We ran HSE06 on VNaO2 (C2/m, No. 12) (on the lattice of NaCrO2) and found that its total magnetic moment per atom is 0.00 μ_B/atom.

We ran r2SCAN+D3(BJ) on antimony(III) sulfide (R-3m, No. 166) (+2.4% biaxial strain in the (0001) plane) and found that its strain energy per atom is 9.531 meV/atom and its average in-plane stress (σ_xx + σ_yy)/2 (tensile > 0) is 2.591 GPa.

When TiSiO4 (C2) (+1% biaxial strain in the (001) plane) is calculated with HSE06+D3(BJ)-ATM, the calculated smallest direct gap is 5.607 eV.

We ran LDA on ScBN2 (P-6m2) (remark: doubtful: it relaxed to a cell whose proportions differ from the given one's by over 8%; without LO-TO splitting) and found that its highest phonon wavenumber at q = 0 (without LO–TO splitting) is 989 1/cm.

When W2NbTaSi8 (Cmmm, No. 65) (Cmmm order with 50% unlike pairs) is calculated with LAK, the calculated energy band gap is 0.00 eV.

We ran PBEsol on AuSbV2O7 (C2) (-1.5% biaxial strain in the (001) plane) (remark: doubtful) and found that its orientationally averaged effective hole mass (harmonic average) is 1.680 mₑ.

We ran HSE06 on a two-dimensional (2D) nanosheet of tungsten(IV) oxide and found that its EA is 4.82 eV.

When wurtzite GaN (P63mc) (+2% biaxial strain in the (0001) plane, other dimensions held) is calculated with r2SCAN, the minimum optical phonon frequency ω_min at the Γ point (imaginary modes negative) is 144.3 1/cm, the average ε_∞ is 5.609 and the directionally averaged long-wavelength refractive index is 2.368. Experiment gives unstrained GaN (hexagonal, P63mc) an electronic permittivity of 5.35 (298 K) and a refractive index of 2.4.

When disilicon hexabromide (C2/m, No. 12) (+3.38% shear strain between [100] and [010]) is calculated with r2SCAN+D3(BJ), the minimum optical phonon frequency ω_min at the Γ point (imaginary modes negative) is 21.24 1/cm.

We ran PBEsol on NbScC2 (P4/mmm, No. 123) and found that its a-axis length is 3.192 Å, its length of lattice vector c is 4.464 Å, its D_calc is 5.909 g cm⁻³ and its mean nearest-neighbour distance is 2.232 Å.

When SnMgO2 (Amm2, No. 38) is calculated with SCAN, the orientationally averaged effective hole mass (harmonic average) is 0.613 mₑ.

We ran PBE on Zn6Se3TeS2 (P2, No. 3) and found that its calculated smallest direct gap is 0.458 eV.

When SiNbAlC (P-3m1, No. 164) is calculated with PBE, the calculated energy band gap is 0.00 eV.

We ran PBE on AlFeCrSb (P21, No. 4) (+1% uniaxial strain along [001]) (remark: doubtful: the average over energy may be far from the value at the Fermi level itself, and can even change the other way) and found that its density of states within about 0.2 eV of the Fermi energy is 0.567 states/eV per atom and its spin polarisation of the electronic states near the Fermi level is -35.38 %.

When yttrium oxide iodide (P4/nmm, No. 129) is calculated with GW (G0W0@PBE), the calculated energy band gap is 5.03 eV.

We ran PBE on PbVS3 (P63/mmc) and found that its density of states within about 0.2 eV of the Fermi energy is 0.691 states/eV per atom, its spin polarisation of the electronic states near the Fermi level is 79.05 % and its largest atomic spin magnetic moment is 0.531 Bohr magnetons.

When TiCuLi2NaSe4 (P-42m, No. 111) is calculated with HSE06, the calculated smallest direct gap is 2.960 eV.

When diarsenic pentoxide (Cmmm, No. 65) is calculated with MACE-MPA-0 (machine-learned potential), the heat of formation is -0.99 eV per atom. When As2O5 (P212121) is measured, the formation enthalpy is -915.9 kJ/mol (298 K).

We ran r2SCAN on GeSiO4 (C2221) and found that its atomic volume is 14.3 Å³/atom.

We ran rev-vdW-DF2 on Pt3S2Se4 (C2/m, No. 12) (-2.4% uniaxial strain along [010]) and found that its calculated energy band gap is 0.00 eV.

We ran vdW-DF2 on PbHgS2 (P4/mmm, No. 123) and found that its density of states within about 0.2 eV of the Fermi energy is 0.238 states/eV per atom, its mean carrier speed at the Fermi energy is 5.124 10⁵ m/s, its VRH shear modulus G is 22.05 GPa, its Young's modulus (Voigt–Reuss–Hill average) is 57.37 GPa, its elastic stiffness constant C11 is 77.20 GPa and its elastic stiffness constant C12 is 40.25 GPa.

We ran PBE on Hf2N2S (P63/mmc, No. 194) and found that its calculated smallest direct gap is 1.974 eV.

When Na5In3O4 (C2/m, No. 12) is calculated with SevenNet-0 (machine-learned potential), the minimum optical phonon frequency ω_min at the Γ point (imaginary modes negative) is -131.5 1/cm.

We ran MACE-MPA-0 (machine-learned potential) on MoRe2O9 (P4/mmm, No. 123) and found that its atomic volume is 13.8 Å³/atom.